Formula, Space group, Theory, Formation energy from the elements [eV per atom]
rhombohedral Pb2AcPaS6, R3, r²SCAN+rVV10, -1.48
orthorhombic K4Cd2PbSn, Amm2, r2SCAN meta-GGA, -0.28
NiCu4Au2, I4/mmm, r2SCAN meta-GGA, 0.06
monoclinic Zr5Zn, C2/m, r2SCAN meta-GGA, -0.04
monoclinic CsYbP2O7, P21/c, r2SCAN meta-GGA, -2.81
orthorhombic Ag2Au5Sb, Cmmm, r2SCAN meta-GGA, 0.02
rhombohedral CsK2SbF6, R3, r2SCAN meta-GGA, -2.80
monoclinic RhPtZn4, C2/m, r2SCAN meta-GGA, -0.43
WZn7, Fm-3m, r2SCAN meta-GGA, 0.06
Fe2P-type Pt2Ge, -, r2SCAN meta-GGA, -0.36
La2GdSb3, P-3m1, r²SCAN+rVV10, -1.46
trigonal CaCo2P2, P-3m1, r2SCAN meta-GGA, -0.76
monoclinic K2Li2UTe4, C2/m, r²SCAN+rVV10, -1.22
HfPdCu4, F-43m, r2SCAN meta-GGA, -0.33
Zr2Ta3Mo, R-3m, r2SCAN meta-GGA, -0.04
C18H12FeN5O3, P21, r²SCAN+rVV10, -0.10
LaCrAsO, P4/nmm, r2SCAN meta-GGA, -2.03
tetragonal NbGeSb, P4/nmm, r2SCAN meta-GGA, -0.37
orthorhombic Hf2RuPt, Cmcm, r2SCAN meta-GGA, -0.99
PbPd(BO3)2, R-3, r2SCAN meta-GGA, -1.70
orthorhombic LaCm3O4Cl4, Amm2, r2SCAN meta-GGA, -3.32
Ca4Pd3Bi8, P-4m2, r²SCAN+rVV10, -0.58
rhombohedral K2PuPd3H12, R-3m, r2SCAN meta-GGA, -0.26
tetragonal Mg5RhPt4, P4/mmm, r2SCAN meta-GGA, -0.82
U2Pd2In, P4/mbm, r2SCAN meta-GGA, -0.45
monoclinic C16H16N2O4S, P21, r²SCAN+rVV10, -0.10
orthorhombic Rb2Pt3S4, Fmmm, r²SCAN+rVV10, -0.83
Y5AgGa2, I4/mcm, r2SCAN meta-GGA, -0.47
trigonal HfTeS, P3m1, r²SCAN+rVV10, -1.37
monoclinic CaCO3·6H2O, C2/c, r²SCAN+rVV10, -1.38
FrNiP3O9, R32, r²SCAN+U, -2.32
trigonal CaPt(PO4)2, P-3, r2SCAN meta-GGA, -2.13